Within LDA, copper(II) selenide (P6₃mc) is found to have a near-Fermi-level density of states (DOS, window half-width ≈ 0.2 eV) of 0.721 states/eV per atom and an average Fermi velocity of 4.970 10⁵ m/s.